compound & space group & system & theory & remark & calculated VBM–CBM gap [eV] & measured \\
\hline
Al$_{6}$PtNiRh$_{4}$ & P4/mmm & - & r²SCAN & - & 0.0 & - \\
ordered Sn$_{0.1}$Ge$_{0.3}$Si$_{0.6}$ & Imm2 & applied [001]–[010] shear of +2.25% & GFN1-xTB (tight binding) & doubtful: the gap is so narrow that the bands may be crossed or inverted & 0.1 & - \\
Ni$_{7}$PtCoPd$_{3}$ & Pmm2 & same cell size and shape as Fe$_{3}$CoPtNi$_{7}$ & r²SCAN & - & 0.0 & - \\
FeBiNa$_{2}$O$_{4}$ & P2/m & - & CAM-B3LYP & - & 4.8 & - \\
Y$_{4}$CNS$_{2}$ & P2/m & (001)-plane biaxial strain: +1.6%, cell clamped out of plane & HSE & - & 0.0 & - \\
Nb$_{2}$MnO$_{6}$ & P4$_{2}$/mnm & same cell size and shape as CuNb$_{2}$O$_{6}$ & HSE12 & - & 2.7 & - \\
TiSi$_{2}$O$_{6}$ & C2 & - & HSE & - & 6.1 & - \\
V$_{4}$W$_{2}$NbTa$_{2}$ & C2/m & same cell size and shape as Ta$_{2}$NbW$_{2}$Mo$_{4}$ & r²SCAN & - & 0.0 & - \\
CaYFe2O5 & P4/mmm & on the lattice of BaYFe2O5 & HSE12s & - & 0.0 & - \\
Mg3La4Ag & P4/mmm & - & HSE & - & 0.0 & - \\
C3NH5Cl & - & sheet & mBEEF & - & 4.6 & - \\
GaCoInF$_{6}$ & C2 & - & HISS & - & 5.2 & - \\
rhombohedral perovskite AlBiO$_{3}$ & - & ε$_{biax}$ = -0.5% in the (11$\bar{2}$0) plane & HSE & - & 4.1 & - \\
NbBiO$_{4}$ & Cmc2$_{1}$ & under uniaxial strain of +2% in the [100] direction, other dimensions fixed & OFR2 & - & 2.4 & unstrained NbBiO4 (phase not stated): band gap = 2.6 eV \\
Mg$_{4}$SSe$_{2}$Te & C222 & uniaxially strained by +0.8% along [001] & GGA-PBEsol & - & 2.2 & - \\
In4GaB2P7 & Imm2 & - & HSE & - & 1.0 & - \\